{"compound": "orthorhombic P2 Rb2 Ti1(010)", "space_group": "Ibam", "method": "band alignment (HSE06, as a correction to r2SCAN+rVV10)", "minimum band offset relative to CdTe (HSE06) [eV]": -3.41, "hybrid-functional (HSE06) hole barrier ΔE_v from CdTe for the most stable surface [eV]": -3.41, "HSE06 conduction band offset relative to CdTe for the most stable surface [eV]": 2.91}
{"compound": "scheelite-type CaSeO4(001)", "method": "band alignment (HSE06, as a correction to r2SCAN+rVV10)", "minimum band offset relative to CdTe (HSE06) [eV]": 0.49, "hybrid-functional (HSE06) hole barrier ΔE_v from CdTe for the most stable surface [eV]": 3.28, "HSE06 conduction band offset relative to CdTe for the most stable surface [eV]": 0.49}